{"compound": "ordered AgTe0.5S0.5", "space_group": "Cmc21", "method": "r2SCAN meta-GGA", "N(E) within ~0.2 eV of E_F [states/eV per atom]": 0.102}